r2SCAN+rVV10 predicts that the reaction Ti-O + H2O → Ti-OH + H-O of one molecule with one Ti-O bond in amorphous TiO2 (at one 1.92 Å bond picked as typical, with the attacked Ti bonded to 6 O, and the leaving O to 3 Ti at angles of 97° and 155° to the bond, in the product) (remark: a learned potential made the glass; other bonds change too; the attacked bond doesn't fully break) has a distance from the attacked Ti to the leaving O of 2.08 Å, a distance from the attacked Ti to the molecule's O of 1.94 Å, a distance from the molecule's O to the transferred H of 3.24 Å and a distance from the leaving O to the transferred H of 0.98 Å.